Relaxed structures from a DFT study of an ordered monolayer of the carboxylic acid C9H18O2 (R-COOH → RCOO* + H*, R = octyl, H* on a surface anion) on bare monoclinic ZrO2(001)

They can include metastable forms, forms that only their symmetry keeps from distorting, and reference structures, such as a clean host or a free molecule. Many lattices were held, and may come from another functional. Learned potentials proposed many of the starting structures, and made any amorphous part.

A slab (9 C, 18 H, 18 O and 8 Zr atoms), relaxed in rev-vdW-DF2 with the first 6 atoms held:
53
Lattice="5.1277 0 0 0 5.2321 0 0 0 42" pbc="T T F"
O 4.068 3.734 1
O 1.314 1.067 1.239
Zr 2.827 5.001 1.897
Zr 0.121 2.426 2.085
O 1.55 3.726 2.686
O 3.697 1.302 2.989
O 3.973 3.983 3.597
O 0.927 1.583 3.997
Zr 2.515 2.824 4.504
Zr 4.821 0.209 4.835
O 1.266 4.186 5.337
O 3.253 1.302 5.778
O 3.655 3.874 6.209
O 0.495 0.979 6.71
Zr 2.123 4.987 7.174
Zr 4.386 2.38 7.511
O 0.897 3.567 7.989
O 2.848 1.3 8.457
O 3.249 3.97 8.87
O 0.076 1.561 9.376
Zr 1.698 2.758 9.846
Zr 4.033 0.159 10.201
O 0.541 4.22 10.657
H 1.519 0.218 10.985
O 2.217 0.951 10.993
O 3.205 3.394 11.436
O 4.485 1.598 11.974
C 4.058 2.762 12.202
H 1.342 2.571 13.207
H 4.617 4.567 13.164
C 4.533 3.501 13.43
C 0.71 2.959 14.024
H 3.708 3.443 14.168
H 1.265 3.799 14.478
H 5.021 1.052 14.648
H 2.364 0.801 14.76
C 0.509 1.867 15.073
C 1.828 1.297 15.594
H 2.482 2.129 15.92
H 5.054 2.279 15.921
H 3.49 4.451 16.42
H 0.974 4.731 16.457
C 1.655 0.318 16.757
C 2.973 4.961 17.258
H 3.647 0.55 17.569
H 1.147 0.836 17.595
H 4.661 2.881 18.116
H 2.135 3.155 18.105
C 2.801 3.98 18.419
C 4.127 3.412 18.922
H 2.278 4.491 19.249
H 4.791 4.215 19.28
H 3.98 2.701 19.75

A slab (9 C, 18 H, 18 O and 8 Zr atoms), relaxed in rev-vdW-DF2 with the first 6 atoms held:
53
Lattice="5.1277 0 0 0 5.2321 0 0 0 42" pbc="T T F"
O 4.068 3.734 1
O 1.314 1.067 1.239
Zr 2.827 5.001 1.897
Zr 0.121 2.426 2.085
O 1.55 3.726 2.686
O 3.697 1.302 2.989
O 3.971 3.985 3.598
O 0.926 1.585 3.995
Zr 2.511 2.828 4.505
Zr 4.817 0.214 4.836
O 1.262 4.188 5.339
O 3.251 1.307 5.777
O 3.652 3.881 6.211
O 0.494 0.985 6.709
Zr 2.12 4.993 7.176
Zr 4.383 2.386 7.511
O 0.891 3.578 7.994
O 2.845 1.309 8.455
O 3.244 3.976 8.873
O 0.075 1.566 9.373
Zr 1.695 2.762 9.849
Zr 4.036 0.163 10.201
O 0.537 4.225 10.666
H 1.518 0.221 10.986
O 2.218 0.953 10.989
O 3.198 3.387 11.435
O 4.488 1.597 11.979
C 4.032 2.749 12.215
H 4.743 4.479 13.238
C 4.425 3.453 13.488
H 0.154 2.915 13.921
H 2.428 4.087 14.049
H 2.256 1.618 14.079
C 3.258 3.503 14.488
C 2.76 2.123 14.928
H 3.628 1.485 15.185
H 3.601 4.07 15.373
H 0.718 0.386 15.692
H 0.984 2.895 15.906
C 1.815 2.199 16.129
C 1.242 0.848 16.554
H 2.071 0.16 16.805
H 2.353 2.651 16.986
H 4.407 4.298 17.366
H 4.554 1.592 17.473
C 0.283 0.943 17.742
C 4.889 4.818 18.216
H 0.617 4.182 18.508
H 0.791 1.452 18.585
H 3.027 0.303 19.1
C 3.903 4.923 19.377
H 3.535 3.932 19.689
H 4.373 0.164 20.254

A slab (9 C, 18 H, 18 O and 8 Zr atoms), relaxed in rev-vdW-DF2 with the first 6 atoms held:
53
Lattice="5.1277 0 0 0 5.2321 0 0 0 42" pbc="T T F"
O 4.068 3.734 1
O 1.314 1.067 1.239
Zr 2.827 5.001 1.897
Zr 0.121 2.426 2.085
O 1.55 3.726 2.686
O 3.697 1.302 2.989
O 3.98 3.991 3.588
O 0.907 1.603 4.027
Zr 2.529 2.817 4.495
Zr 4.815 0.201 4.849
O 1.299 4.216 5.305
O 3.236 1.288 5.778
O 3.678 3.847 6.184
O 0.438 0.903 6.798
Zr 2.133 4.969 7.149
Zr 4.394 2.403 7.537
O 0.955 3.489 7.915
O 2.818 1.297 8.449
O 3.28 3.983 8.821
O 5.084 1.77 9.572
Zr 1.746 2.727 9.842
Zr 3.883 0.229 10.173
O 0.629 4.402 10.539
H 1.226 5.11 10.939
O 2.317 1.173 10.994
O 3.077 3.727 11.388
C 3.572 4.107 12.539
O 4.208 5.192 12.561
H 0.163 2.17 13.385
H 2.765 2.369 13.449
C 3.418 3.21 13.728
C 4.779 2.686 14.218
H 0.287 3.539 14.516
H 2.932 3.787 14.536
H 1.286 0.586 15.029
H 3.925 0.9 15.064
C 4.604 1.712 15.381
C 0.787 1.101 15.874
H 1.478 1.905 16.194
H 4.1 2.23 16.222
H 2.425 4.253 16.748
H 5.032 4.537 16.697
C 0.579 0.119 17.028
C 1.873 4.748 17.572
H 2.534 0.326 17.932
H 0.045 0.632 17.853
H 0.989 2.927 18.333
H 3.51 2.635 18.455
C 1.643 3.739 18.699
C 2.941 3.149 19.248
H 1.084 4.232 19.517
H 3.592 3.938 19.658
H 2.751 2.418 20.05

A slab (18 C, 36 H, 52 O and 24 Zr atoms), relaxed in rev-vdW-DF2 with the first 18 atoms held:
130
Lattice="-10.2553 5.2321 0 -5.1277 -5.2321 0 0 0 42" pbc="T T F"
O -11.315 -1.499 1
O -6.187 -1.498 1
O -11.315 3.734 1
O -14.069 1.067 1.239
O -8.942 1.067 1.239
O -3.814 1.067 1.239
Zr -12.556 -0.231 1.897
Zr -7.429 -0.231 1.897
Zr -2.301 -0.231 1.897
Zr -5.007 -2.806 2.085
Zr -10.134 2.426 2.085
Zr -5.007 2.426 2.085
O -8.705 -1.506 2.686
O -3.577 -1.506 2.686
O -8.705 3.726 2.686
O -6.558 -3.93 2.989
O -11.686 1.302 2.989
O -6.558 1.302 2.989
O -11.411 -1.259 3.604
O -6.292 -1.243 3.609
O -11.419 3.989 3.586
O -4.192 -3.656 3.958
O -9.304 1.551 3.98
O -4.188 1.553 3.987
Zr -7.736 -2.432 4.511
Zr -2.623 -2.402 4.491
Zr -7.743 2.821 4.516
Zr -5.443 -4.998 4.824
Zr -10.546 0.2 4.824
Zr -5.444 0.215 4.853
O -9.014 4.18 5.332
O -9.039 -1.147 5.415
O -3.91 -1.084 5.399
O -12.091 1.302 5.709
O -7.007 -3.934 5.786
O -7.008 1.283 5.783
O -11.755 -1.376 6.232
O -6.603 -1.361 6.216
O -1.492 -1.34 6.159
O -4.581 -4.139 6.622
O -9.723 0.998 6.676
O -4.606 1.055 6.731
Zr -13.252 -0.173 7.127
Zr -8.161 -0.31 7.175
Zr -3.019 -0.261 7.186
Zr -10.934 2.452 7.446
Zr -5.84 -2.814 7.58
Zr -5.906 2.367 7.574
O -9.401 3.755 7.996
O -4.267 -1.541 8.192
O -9.635 -1.399 8.241
O -12.488 1.369 8.309
O -7.48 1.262 8.406
O -7.421 -3.972 8.473
O -7.039 -1.379 8.828
O -1.774 -1.332 8.765
O -12.136 -1.264 8.929
O -4.895 -3.747 9.28
O -10.084 1.691 9.355
O -5.119 1.501 9.466
Zr -3.226 -2.651 9.778
Zr -10.679 -0.12 9.914
Zr -8.664 3.061 9.908
Zr -8.527 -2.645 9.987
Zr -1.094 0.148 10.128
Zr -6.74 0.324 10.17
O -8.771 -0.64 10.567
O -12.294 1.114 10.848
O -9.793 4.334 10.889
O -7.218 -3.61 11.085
O -2.62 -1.062 11.088
O -7.642 1.803 11.091
O -5.674 -0.934 11.492
O -4.444 -2.791 11.717
O -11.168 -1.08 11.726
H -12.59 0.837 11.737
H -3.12 -0.736 11.855
O -9.764 -2.822 11.983
C -5.341 -2.007 12.141
C -10.738 -2.117 12.37
H -8.039 3.931 12.934
H -7.802 -1.193 13.069
H -6.38 -3.316 13.41
C -5.985 -2.288 13.475
H -6.739 1.734 13.478
C -6.376 2.764 13.629
H -10.124 4.362 13.845
C -7.078 -1.313 13.893
C -7.552 3.704 13.896
H -6.636 -0.316 14.071
H -5.17 -2.323 14.223
H -12.308 -0.56 14.285
H -8.978 2.177 14.419
H -5.663 2.721 14.47
H -2.226 -0.435 14.575
H -9.495 -0.452 14.773
C -8.637 3.152 14.818
H -8.341 -2.726 14.923
C -9.827 4.112 14.882
C -7.826 -1.771 15.145
H -11.362 2.616 15.161
H -14.633 -0.166 15.347
H -4.617 0.109 15.304
C -8.843 -0.735 15.624
C -1.963 -0.683 15.624
C -11.045 3.569 15.627
H -8.244 2.955 15.835
H -3.536 -2.144 15.872
H -8.313 0.193 15.913
H -7.108 -1.992 15.96
H -1.644 0.272 16.086
C -3.209 -1.197 16.344
C -4.354 -0.183 16.336
H -11.375 0.069 16.256
H -10.193 -2.168 16.523
H -10.772 3.323 16.672
C -9.715 -1.205 16.788
H -5.261 -0.582 16.816
H -4.067 0.736 16.873
C -10.805 -0.202 17.166
H -2.949 -1.456 17.387
H -10.341 0.739 17.519
H -13.511 0.438 17.581
H -9.08 -1.418 17.669
H -7.062 3.539 17.887
C -11.779 -0.721 18.223
C -12.926 0.251 18.498
H -12.546 1.224 18.851
H -11.23 -0.93 19.159
H -13.616 -0.137 19.263

A slab (18 C, 36 H, 52 O and 24 Zr atoms), relaxed in rev-vdW-DF2 with the first 18 atoms held:
130
Lattice="-10.2553 5.2321 0 -5.1277 -5.2321 0 0 0 42" pbc="T T F"
O -11.315 -1.499 1
O -6.187 -1.498 1
O -11.315 3.734 1
O -14.069 1.067 1.239
O -8.942 1.067 1.239
O -3.814 1.067 1.239
Zr -12.556 -0.231 1.897
Zr -7.429 -0.231 1.897
Zr -2.301 -0.231 1.897
Zr -5.007 -2.806 2.085
Zr -10.134 2.426 2.085
Zr -5.007 2.426 2.085
O -8.705 -1.506 2.686
O -3.577 -1.506 2.686
O -8.705 3.726 2.686
O -6.558 -3.93 2.989
O -11.686 1.302 2.989
O -6.558 1.302 2.989
O -6.289 -1.252 3.62
O -11.408 -1.247 3.594
O -11.415 3.991 3.587
O -4.197 -3.654 3.985
O -9.328 1.587 3.997
O -4.201 1.575 3.993
Zr -7.746 -2.414 4.523
Zr -2.612 -2.41 4.496
Zr -7.739 2.827 4.501
Zr -5.454 -5.004 4.825
Zr -10.552 0.207 4.835
Zr -5.441 0.213 4.846
O -8.978 -1.04 5.344
O -9.002 4.195 5.328
O -3.893 -1.083 5.37
O -7.013 -3.941 5.76
O -12.122 1.3 5.765
O -7.003 1.303 5.78
O -11.732 -1.364 6.195
O -1.48 -1.357 6.172
O -6.602 -1.356 6.281
O -4.622 -4.186 6.703
O -9.748 0.984 6.715
O -4.616 1.008 6.693
Zr -13.275 -0.24 7.134
Zr -2.997 -0.234 7.148
Zr -8.143 -0.251 7.208
Zr -10.99 2.398 7.495
Zr -5.867 2.383 7.508
Zr -5.789 -2.795 7.599
O -9.389 -1.646 7.98
O -9.409 3.643 7.985
O -4.268 -1.506 8.133
O -7.381 -3.932 8.435
O -12.564 1.304 8.428
O -7.403 1.31 8.463
O -12.177 -1.258 8.826
O -1.819 -1.309 8.786
O -7.044 -1.232 9.025
O -4.968 -3.605 9.449
O -5.016 1.546 9.406
O -10.229 1.637 9.394
Zr -8.505 -2.54 9.84
Zr -3.29 -2.487 9.889
Zr -8.672 2.91 9.909
Zr -11.444 0.19 10.096
Zr -1.121 0.159 10.12
Zr -6.486 0.431 10.262
O -9.574 -0.873 10.68
O -9.802 4.274 10.755
H -8.983 -0.074 10.937
O -4.975 -1.317 10.994
O -8.125 1.24 10.988
O -12.701 1.338 11.047
O -7.423 -3.659 11.051
O -2.432 -1.084 11.295
O -12.087 -1.582 11.448
H -3.016 -0.529 11.843
C -5.769 -1.622 11.983
O -5.737 1.812 11.961
O -6.855 -0.967 12.055
C -6.107 2.999 12.194
H -5.076 -3.561 12.539
H -10.495 0.437 12.528
C -5.357 -2.612 13.03
H -3.223 -2.276 13.292
H -9.586 -1.838 13.437
C -10.65 -1.545 13.405
H -4.345 0.009 13.412
C -10.782 -0.027 13.49
H -9.551 2.481 13.583
H -6.237 -2.803 13.66
H -11.827 0.274 13.673
C -4.153 -2.116 13.865
H -11.117 -2.023 14.289
C -4.254 -0.653 14.297
H -8.81 0.208 14.32
C -9.837 0.559 14.54
H -8.301 -3.347 14.551
H -2.124 -0.373 14.564
C -9.835 2.087 14.579
H -13.658 -0.681 14.711
H -4.084 -2.765 14.755
H -10.858 2.461 14.778
H -5.189 -0.491 14.867
C -3.06 -0.187 15.129
H -10.095 0.161 15.54
C -3.152 1.296 15.488
H -7.865 2.219 15.451
C -8.879 2.627 15.641
H -7.195 -1.388 15.682
C -8.802 4.152 15.708
H -6.169 -3.676 15.905
H -12.547 1.372 15.876
H -9.805 4.562 15.936
H -4.12 1.492 15.99
H -2.987 -0.794 16.053
C -7.143 -3.434 16.376
H -11.93 -1.003 16.523
C -7.214 -1.93 16.647
H -9.178 2.235 16.633
C -12.928 -0.587 16.754
C -12.842 0.935 16.843
H -8.191 -1.689 17.106
H -5.098 -1.657 17.11
H -13.816 1.37 17.123
H -7.157 -3.983 17.338
C -6.085 -1.428 17.546
H -12.104 1.259 17.594
H -13.204 -1.002 17.741
H -6.138 -0.339 17.699
H -6.126 -1.908 18.538

A slab (18 C, 36 H, 52 O and 24 Zr atoms), relaxed in rev-vdW-DF2 with the first 18 atoms held:
130
Lattice="-10.2553 5.2321 0 -5.1277 -5.2321 0 0 0 42" pbc="T T F"
O -11.315 -1.499 1
O -6.187 -1.498 1
O -11.315 3.734 1
O -14.069 1.067 1.239
O -8.942 1.067 1.239
O -3.814 1.067 1.239
Zr -12.556 -0.231 1.897
Zr -7.429 -0.231 1.897
Zr -2.301 -0.231 1.897
Zr -5.007 -2.806 2.085
Zr -10.134 2.426 2.085
Zr -5.007 2.426 2.085
O -8.705 -1.506 2.686
O -3.577 -1.506 2.686
O -8.705 3.726 2.686
O -6.558 -3.93 2.989
O -11.686 1.302 2.989
O -6.558 1.302 2.989
O -6.277 -1.257 3.596
O -11.415 -1.244 3.591
O -11.417 3.992 3.612
O -4.204 -3.651 4.002
O -9.335 1.593 3.987
O -4.184 1.562 3.985
Zr -7.729 -2.42 4.502
Zr -2.611 -2.414 4.521
Zr -7.752 2.835 4.491
Zr -10.581 0.232 4.825
Zr -5.416 0.197 4.83
Zr -5.432 -5.021 4.854
O -8.987 -1.029 5.285
O -8.999 4.192 5.342
O -3.876 -1.085 5.385
O -7 1.288 5.749
O -7.007 -3.947 5.805
O -12.142 1.298 5.782
O -11.747 -1.367 6.186
O -6.605 -1.386 6.212
O -1.472 -1.372 6.238
O -4.613 -4.211 6.742
O -9.757 1.006 6.685
O -4.614 1.004 6.68
Zr -8.152 -0.24 7.1
Zr -13.26 -0.254 7.199
Zr -2.985 -0.234 7.182
Zr -5.914 2.368 7.449
Zr -5.865 -2.856 7.58
Zr -10.989 2.377 7.589
O -9.429 -1.634 7.885
O -9.364 3.608 8.031
O -4.367 -1.461 8.129
O -7.417 1.27 8.396
O -7.379 -3.984 8.511
O -12.453 1.18 8.491
O -7.089 -1.301 8.839
O -12.069 -1.356 8.885
O -1.896 -1.34 8.865
O -10.073 1.544 9.438
O -4.995 1.513 9.354
O -4.977 -3.617 9.451
Zr -8.685 -2.372 9.698
Zr -8.466 2.731 9.928
Zr -3.591 -2.164 9.97
Zr -6.303 0.187 10.058
Zr -0.94 0.05 10.198
Zr -11.322 0.156 10.174
O -9.694 -1.004 10.609
O -9.828 4.04 10.682
O -5.04 -1.104 10.931
O -7.559 1.265 11.076
O -12.685 1.631 11.052
O -7.482 -3.133 11.289
O -2.507 -0.792 11.362
O -12.465 -1.293 11.47
H -3.198 -0.348 11.887
H -12.487 1.813 11.992
O -5.689 -4.064 12.177
C -6.606 -3.204 12.252
C -12.07 -0.87 12.634
O -11.27 0.108 12.653
H -9.473 3.717 12.976
H -7.418 -1.5 13.27
H -4.058 1.369 13.384
C -6.792 -2.381 13.487
H -7.268 2.588 13.693
H -5.797 -2.048 13.822
C -7.482 3.662 13.841
C -9.009 3.839 13.968
H -11.587 2.799 14.058
H -14.365 -0.359 14.286
C -3.821 1.739 14.401
H -9.469 -2.52 14.493
H -6.92 -4.245 14.583
C -7.444 -3.272 14.569
H -6.319 0.473 14.563
H -9.353 1.809 14.597
H -12.081 -1.22 14.741
C -9.614 2.828 14.939
C -11.135 2.924 15.062
H -3.448 -3.454 15.2
H -3.984 -0.261 15.215
C -4.359 0.756 15.445
H -11.424 3.935 15.408
C -5.882 0.734 15.548
H -7.265 -2.811 15.553
H -8.338 -0.564 15.695
H -11.394 0.871 15.659
H -6.24 1.755 15.779
H -9.16 2.947 15.944
C -11.697 1.873 16.018
C -13.215 1.911 16.187
H -5.505 -4.511 16.393
H -6.015 -1.245 16.421
H -3.938 1.015 16.436
H -3.267 -2.321 16.551
C -6.408 -0.228 16.614
C -7.936 -0.268 16.683
H -13.418 -0.154 16.787
H -8.315 0.754 16.862
H -11.222 2 17.011
C -13.725 0.842 17.157
C -4.985 -4.363 17.352
H -8.113 -2.236 17.621
H -6.005 0.067 17.602
H -5.315 -3.395 17.765
H -9.573 -1.229 17.77
C -8.472 -1.204 17.766
H -0.194 0.079 18.041
H -13.222 0.973 18.132
H -8.14 -0.881 18.766

A slab (18 C, 36 H, 52 O and 24 Zr atoms), relaxed in rev-vdW-DF2 with the first 18 atoms held:
130
Lattice="-10.2553 5.2321 0 -5.1277 -5.2321 0 0 0 42" pbc="T T F"
O -11.315 -1.499 1
O -6.187 -1.498 1
O -11.315 3.734 1
O -14.069 1.067 1.239
O -8.942 1.067 1.239
O -3.814 1.067 1.239
Zr -12.556 -0.231 1.897
Zr -7.429 -0.231 1.897
Zr -2.301 -0.231 1.897
Zr -5.007 -2.806 2.085
Zr -10.134 2.426 2.085
Zr -5.007 2.426 2.085
O -8.705 -1.506 2.686
O -3.577 -1.506 2.686
O -8.705 3.726 2.686
O -6.558 -3.93 2.989
O -11.686 1.302 2.989
O -6.558 1.302 2.989
O -11.407 -1.252 3.585
O -6.29 -1.253 3.631
O -11.424 3.988 3.596
O -4.192 -3.661 3.971
O -9.306 1.565 3.967
O -4.192 1.559 3.992
Zr -7.744 -2.421 4.534
Zr -2.626 -2.407 4.503
Zr -7.74 2.826 4.49
Zr -5.462 -4.997 4.825
Zr -10.546 0.212 4.814
Zr -5.43 0.208 4.856
O -9.018 4.179 5.329
O -9.001 -1.072 5.372
O -3.919 -1.114 5.421
O -12.107 1.304 5.745
O -7.001 -3.933 5.767
O -6.985 1.309 5.775
O -11.732 -1.353 6.169
O -1.498 -1.344 6.189
O -6.615 -1.35 6.301
O -9.71 1.037 6.648
O -4.588 -4.15 6.664
O -4.591 1.03 6.7
Zr -13.27 -0.227 7.113
Zr -3.021 -0.273 7.214
Zr -8.153 -0.23 7.196
Zr -10.983 2.41 7.479
Zr -5.86 2.407 7.478
Zr -5.771 -2.809 7.607
O -9.428 3.693 8
O -9.468 -1.526 8.059
O -4.292 -1.509 8.235
O -12.508 1.28 8.393
O -7.361 -3.956 8.451
O -7.365 1.319 8.455
O -1.813 -1.365 8.823
O -12.189 -1.287 8.767
O -7.042 -1.22 9.021
O -10.086 1.558 9.29
O -4.928 -3.713 9.39
O -4.963 1.523 9.372
Zr -8.515 -2.48 9.884
Zr -8.694 2.95 9.875
Zr -3.221 -2.712 9.968
Zr -11.194 0.024 10.004
Zr -1.182 0.165 10.14
Zr -6.393 0.426 10.178
O -9.527 -0.953 10.799
O -9.884 4.212 10.765
H -8.754 0.352 11.042
O -12.367 1.214 11.013
O -7.393 -3.577 11.078
O -8.124 1.164 11.051
O -2.682 -1.023 11.166
O -6.987 3.478 11.285
O -5.663 -1.011 11.465
O -4.504 -2.858 11.899
H -3.161 -0.678 11.938
O -5.758 1.734 11.988
C -5.407 -2.042 12.213
C -6.282 2.859 12.198
H -7.877 -0.959 13.025
H -12.545 -0.023 13.098
H -6.714 -3.16 13.399
H -10.273 -1.101 13.392
H -8.763 3.021 13.374
C -6.174 -2.205 13.498
C -11.21 -1.676 13.513
H -14.997 -0.004 13.469
C -7.142 -1.077 13.842
C -12.366 -0.755 13.904
H -6.601 -0.118 13.906
H -2.193 0.117 14.02
H -11.263 3.186 14.042
C -8.531 3.716 14.204
H -5.431 -2.359 14.301
H -5.882 2.785 14.276
C -9.714 4.659 14.404
H -12.07 -0.174 14.795
H -9.302 0.253 14.77
H -4.588 0.473 14.813
C -11.002 3.944 14.807
H -8.543 -2.235 15.004
H -3.475 -1.821 15.006
C -1.918 -0.327 14.999
C -7.891 -1.352 15.146
H -8.392 3.087 15.106
H -14.585 0.174 15.183
C -3.156 -0.961 15.626
C -8.733 -0.166 15.623
H -1.591 0.522 15.632
H -10.83 3.39 15.75
C -4.302 0.039 15.787
H -7.175 -1.635 15.942
H -8.064 0.649 15.959
H -5.199 -0.424 16.228
H -11.107 1.041 16.273
H -10.331 -1.389 16.398
H -4.001 0.872 16.444
H -2.888 -1.381 16.612
C -9.709 -0.539 16.741
C -10.634 0.6 17.171
H -13.286 1.551 17.544
H -9.145 -0.914 17.616
H -10.041 1.415 17.63
H -12.253 -0.721 17.704
C -11.728 0.149 18.141
C -12.745 1.246 18.455
H -12.252 2.142 18.867
H -11.263 -0.213 19.076
H -13.492 0.907 19.189

A slab (18 C, 36 H, 52 O and 24 Zr atoms), relaxed in rev-vdW-DF2 with the first 18 atoms held:
130
Lattice="-10.2553 5.2321 0 -5.1277 -5.2321 0 0 0 42" pbc="T T F"
O -11.315 -1.499 1
O -6.187 -1.498 1
O -11.315 3.734 1
O -14.069 1.067 1.239
O -8.942 1.067 1.239
O -3.814 1.067 1.239
Zr -12.556 -0.231 1.897
Zr -7.429 -0.231 1.897
Zr -2.301 -0.231 1.897
Zr -5.007 -2.806 2.085
Zr -10.134 2.426 2.085
Zr -5.007 2.426 2.085
O -8.705 -1.506 2.686
O -3.577 -1.506 2.686
O -8.705 3.726 2.686
O -6.558 -3.93 2.989
O -11.686 1.302 2.989
O -6.558 1.302 2.989
O -6.276 -1.253 3.594
O -11.415 -1.237 3.595
O -11.417 3.988 3.615
O -4.202 -3.654 3.996
O -9.344 1.603 4.004
O -4.197 1.579 4.002
Zr -7.731 -2.412 4.503
Zr -2.611 -2.421 4.515
Zr -7.752 2.837 4.497
Zr -5.432 -5.02 4.847
Zr -10.585 0.23 4.835
Zr -5.43 0.203 4.835
O -8.976 -1.005 5.289
O -3.872 -1.08 5.37
O -8.999 4.185 5.357
O -6.995 -3.94 5.773
O -12.146 1.298 5.77
O -7.003 1.305 5.753
O -6.598 -1.37 6.207
O -11.738 -1.349 6.191
O -1.468 -1.374 6.257
O -4.608 -4.232 6.733
O -4.643 0.973 6.711
O -9.789 0.985 6.751
Zr -8.156 -0.246 7.125
Zr -3.011 -0.262 7.182
Zr -13.25 -0.245 7.199
Zr -5.836 -2.844 7.542
Zr -5.894 2.396 7.462
Zr -10.965 2.42 7.597
O -9.385 -1.666 7.878
O -9.307 3.552 8.04
O -4.318 -1.528 8.113
O -7.411 -3.95 8.419
O -7.434 1.299 8.403
O -12.471 1.261 8.454
O -7.04 -1.313 8.846
O -12.068 -1.297 8.892
O -1.903 -1.253 8.94
O -5.036 -3.626 9.43
O -5.063 1.605 9.388
O -10.171 1.687 9.613
Zr -8.567 -2.509 9.734
Zr -8.406 2.666 9.909
Zr -3.499 -2.358 10.015
Zr -6.178 0.098 10.053
Zr -11.486 0.254 10.218
Zr -1.181 0.262 10.231
O -9.516 -0.889 10.645
O -9.61 4.308 10.671
O -4.876 -1.13 10.881
O -7.577 -3.604 11.009
H -8.914 -0.184 11.028
O -7.649 1.031 11.005
O -13.004 1.263 11.004
H -14.164 -0.249 11.12
O -12.248 -1.513 11.48
O -2.218 -1.283 11.526
C -11.819 -1.019 12.625
O -11.139 0.037 12.572
O -0.973 0.142 12.626
C -1.902 -0.705 12.663
H -6.946 1.592 12.958
H -3.032 -3.066 13.214
H -3.724 -0.63 13.656
C -2.712 -1.029 13.877
H -7.731 -0.602 13.945
C -7.089 3.535 13.898
C -6.795 2.027 13.957
H -8.186 3.677 13.959
C -2.82 -2.534 14.156
H -5.738 1.864 14.236
H -14.431 0.358 14.437
H -12.094 2.321 14.499
H -11.773 -1.149 14.741
H -2.307 -0.47 14.734
H -8.775 1.564 14.652
H -4.881 -2.524 14.811
C -7.733 1.322 14.937
H -8.62 -2.806 15.008
C -7.585 -0.199 14.966
C -3.901 -2.882 15.181
H -6.558 -0.476 15.268
C -14.217 0.842 15.408
H -9.614 -0.554 15.598
H -10.256 3.616 15.584
H -13.217 0.489 15.727
C -8.593 -0.84 15.919
C -8.502 -2.361 16.016
H -7.594 1.726 15.959
H -6.003 -4.529 16.108
H -3.713 -2.36 16.138
H -4.472 0.282 16.095
C -4.996 -4.863 16.426
H -7.49 -2.649 16.359
H -5.428 2.58 16.624
C -10.109 4.079 16.58
H -11.204 1.517 16.687
H -8.463 -0.406 16.93
H -9.102 3.759 16.913
C -9.547 -2.951 16.966
C -4.345 0.76 17.08
H -1.906 -1.41 17.198
H -4.808 -4.386 17.408
H -3.368 0.442 17.48
C -11.156 3.524 17.544
H -5.126 0.36 17.746
C -11.088 2.001 17.671
H -9.421 -2.497 17.966
H -10.116 1.681 18.08
H -11.878 1.61 18.332
H -11.024 3.989 18.538
